crystal & space group & case & functional & result & experiment \\
\hline
AlInN2 & P4/mmm & on the lattice of ScInN2 & SCAN & calculated smallest direct gap 1.386 eV & Al0.5In0.5N (alloy, wurtzite, P63mc): optical gap 2.56 eV (film, sputtered on sapphire, degenerate n-type 10^20-10^21 cm-3, Burstein-Moss shifted) \\
HfNiGeSi & Pm & -2.4% (001) biaxial strain & GGA-PBEsol & volume 15 Å³ per atom & - \\